At the HSE level, Y4Al3GaO12 (P-1) shows a lowest ω_opt(Γ) (< 0 if imaginary) of 125.0 cm^-1.

According to r²SCAN, YNbP2 (R-3m, #166) (lattice parameters set to YHfP2 values) has an average nearest-neighbor distance of 2.672 Å and a mean Nb-site bond distance (CN = 6) of 2.623 Å.

According to PET-OMat-S (machine-learned potential), Cu2Ge (Fm-3m, #225) (remark: without LO-TO splitting) has a highest-frequency Γ mode without LO–TO splitting of 222 cm^-1.

At the HSE level, Zr2N2Te (P63/mmc) shows a formation enthalpy of -1.58 eV/atom.

According to r²SCAN, CaMg3Se4 (Pm-3m) has an orientation-averaged phonon thermal conductivity at 300 K of 4.801 W m⁻¹ K⁻¹ and an average lattice thermal conductivity of the isotopically pure crystal at 300 K of 4.890 W m⁻¹ K⁻¹.

According to Hartree-Fock, ordered Ga0.75Al0.25As0.5Sb0.5 (R3m, #160) (-2% [1-100] uniaxial strain) has a theoretical bandgap of 5.55 eV.

At the MS1 level, ScZrN (P-6m2) shows a D(E) averaged from about 0.2 eV below to about 0.2 eV above E_F of 0.369 states/eV per atom.

At the PET-OMat-S (machine-learned potential) level, Hf3N4 (R-3m, #166) shows a formation enthalpy of -1.66 eV/atom.

At the r²SCAN level, W2Nb2CN (P3m1) (remark: without LO-TO splitting) shows a highest-frequency Γ mode without LO–TO splitting of 633 cm^-1.

According to HSE, Ti2Rh (I4/mmm, #139) ((001) plane strained biaxially by -3.6%, remaining dimensions unchanged) (remark: without LO-TO splitting) has a highest-frequency Γ mode without LO–TO splitting of 396 cm^-1.

At the PBEsol+DMFT level, MnFeIn2 (Fm-3m, #225) shows a max. long-lived d moment (PM state) of 3.348 μB and an instantaneous d-shell moment (maximum over sites) of 3.512 μB.

According to HSE, Pb2Sn2Se2TeS (Cm) (+1.6% uniaxial strain along [010]) has a maximum distance from Te to its first-shell neighbors of 3.329 Å and a ⟨ε_⊥⟩ of -0.519 %.